DFT results

Compound & Case & Functional & Remark & Result \\
\hline
N on O's site near the interface of amorphous HfO2 on amorphous InGa3Zn2O8 & 1.1 Å into the amorphous HfO2 from interface 1, at a site bonded to 3 Hf & DFT (r2SCAN) & one site in one model; includes a wider rearrangement of the stack; not converged with the cell's size; the same calculation in HSE06 missed its lab check & U_eff = E(q+1) + E(q−1) − 2E(q) at q = +4 0.57 eV; U_eff = E(q+1) + E(q−1) − 2E(q) at q = +3 -0.09 eV; U_eff = E(q+1) + E(q−1) − 2E(q) at q = +2 -0.26 eV; U_eff = E(q+1) + E(q−1) − 2E(q) at q = +1 -0.07 eV; U_eff = E(q+1) + E(q−1) − 2E(q) at q = 0 -0.14 eV \\
amorphous Al$_{2}$O$_{3}$ on an amorphous InGaZn$_{4}$O$_{7}$ substrate & Ga atom (bonded to 3 O at 1.88 to 2.06 Å and 1 Zn at 2.38 Å; 1.7 Å from the defect's centre; 2.2 Å into the amorphous InGaZn4O7 from the interface) at an O vacancy (charge 0; 1.0 Å into the amorphous InGaZn4O7 from the interface) in a stack & PBEsol ΔSCF on HSE06 geometries & atoms' shifts narrowly missed their lab check; one small model of the interface; includes a wider rearrangement of the stack; atoms move off their sites & Ga 2p core-electron binding energy shift (ΔCEBE), zeroed at the interior average of the amorphous InGaZn$_{4}$O$_{7}$ film without the defect -0.31 eV; Ga 2p binding energy shift due to initial-state effects, relative to the line averaged over the interior of the amorphous InGaZn$_{4}$O$_{7}$ before the defect is introduced 0.20 eV; Ga 2p CLS, screening part (ref. mean line inside defect-free a-InGaZn$_{4}$O$_{7}$) -0.51 eV \\